Q: What does r2SCAN with semicore states give for a Ga atom (bonded to 4 O at 1.80 to 1.89 Å) (the higher in coupling of 2 such) in amorphous InGaZnO₄ with a low mass density of 4.75 g cm⁻³ (undefected host, quenched structure no. 8) (remark: such values missed their lab check; a learned potential made the glass)?
A: The quadrupole coupling C_Q of ⁷¹Ga is 22.4 MHz.

Task: estimate the rev-vdW-DF2//r2SCAN+rVV10 result for the etch step (*O)2(*SiH)SiH + HCl(g) → (*O)(*SiH)SiHCl + *OH (HCl breaking the Si-O back bond; O inserted in two of its back bonds) on hydrogen-passivated Si(100)-2×1 surface with one hydrogen atom on each dimer atom (1.18 nm² surface cell) (remark: r2SCAN+rVV10 missed its lab check on barriers).
Answer: activation barrier (from the adsorbed state) 0.54 eV, transition-state energy (relative to the separated reactants) 0.25 eV, reverse barrier 0.48 eV and overall barrier (largest rise from any state to a later one) 0.57 eV

Q: What does HSE06 on r2SCAN+rVV10 geometries give for a freestanding (100)-oriented HfO₂ thin film 8 cation layers thick, cut from the ferroelectric orthorhombic Pca2_1 phase (c-axis polarization, 2 H₂O added to each side of the slab, in-plane cell area 25 Å²) (remark: not checked against measurements; sensitive to the arrangement of H; the k-mesh can miss a band edge)?
A: The electron affinity (from the bulk band edge, mean of both faces) is 0.83 eV.

Q: What does DFT (r2SCAN) give for a hydrogen interstitial neighboring a native oxygen interstitial (Hᵢ–Oᵢ) in alpha-quartz silica (q = +1)?
A: The Bader charge of O (one atom 4.0 Å from the defect's centre) is -1.60 e.

Task: estimate the rev-vdW-DF2 result for Cu-for-Zr substitution in a freestanding 1T-phase ZrS₂ monolayer (remark: such values missed their lab check).
Answer: transition level above valence band (+2/+1) -0.47 eV, transition level below conduction band (+2/+1) 1.61 eV, transition level relative to the vacuum level (+2/+1) -7.06 eV, transition level above valence band (+1/0) 0.46 eV, transition level below conduction band (+1/0) 0.68 eV and transition level relative to the vacuum level (+1/0) -6.14 eV

Q: What does scalar-relativistic PBE0 give for an isolated pair of neutral S and La atoms (lowest electronic state found, head-on collision, by centre-of-mass energy) (remark: not checked against measurements)?
A: The distance of closest approach (at 1 eV) is 1.772 Å, the distance of closest approach (at 3 eV) is 1.720 Å, the distance of closest approach (at 10 eV) is 1.594 Å, the distance of closest approach (at 30 eV) is 1.398 Å, the distance of closest approach (at 100 eV) is 1.120 Å and the distance of closest approach (at 300 eV) is 0.838 Å.

Task: estimate the r2SCAN+rVV10//rev-vdW-DF2 result for the reaction IrF2* → IrF* + F* on Ir(111) (remark: the same calculation in rev-vdW-DF2 missed its lab check).
Answer: activation barrier from the adsorbed reactant 0.14 eV

Q: What does r2SCAN+rVV10//rev-vdW-DF2 give for the step from cyclo[C(C(CH₂)₂)CH(O)CHC(CH)CHCH]* and O* (initial state) to cyclo[C(C(CH₂)₂)CH(O)CHC(C)CHCH]* and OH* (final state) on the Ru(0001) facet (remark: the same calculation in rev-vdW-DF2 missed its lab check)?
A: The activation barrier from the separately adsorbed reactants is 1.55 eV.

Task: estimate the ωB97M-V//ωB97X-D3(BJ) result for dissociative electron capture by gaseous SbFCl to give SbCl + F⁻ (remark: not checked against measurements).
Answer: thermochemical threshold energy at 0 K 1.02 eV

Task: estimate the HSE06-D3(BJ)//r2SCAN+rVV10 result for the reaction O-H* + O-GaMe2* → (O)2GaMe* + CH4 (later ligand exchange; following O-H* + GaMe3 → O-GaMe2* + CH4; the grafted Ga is bonded to one O and one OH of the surface) on hydroxylated β-Ga₂O₃(010) with a terminal-OH coverage of 5.8 per nm² and a bridging-OH coverage of 5.8 per nm² (1.37 nm² surface cell) (remark: not checked against measurements).
Answer: reaction energy (to the separated products) -0.15 eV, reaction energy (to the separated products, at the best site found) -0.35 eV, reaction energy (to the adsorbed products, before desorption) -0.45 eV and desorption energy of the gaseous product 0.29 eV

Task: estimate the r2SCAN ΔSCF result for nitrogen on a lattice site neighboring oxygen on a lattice site (N(C)–O(C)) in cubic diamond (carbon) (charge -1, atom: O with 2 C at 1.37 Å, part of the defect) (remark: such values missed their lab check).
Answer: core-level O 1s binding-energy shift (relative to interstitial O at charge 0) -1.30 eV, initial-state part of the O 1s shift (relative to interstitial O at charge 0) -0.74 eV and final-state (screening) part of the O 1s shift (relative to interstitial O at charge 0) -0.56 eV

Task: estimate the hybrid DFT (HSE06) result for a threefold-coordinated Si with two O and one Si neighbours and an unpaired dangling bond, near the SiO₂/Si(001) interface (model 2) (0.9 Å into the amorphous SiO2 from interface 1, total charge 0, reaction: Si-H + H2O → Si-OH + H2) (remark: one path at one site in one model; the products have a lower arrangement; not checked against measurements).
Answer: energy of the final state relative to the neutral passivated site alone and H2O in the gas 0.05 eV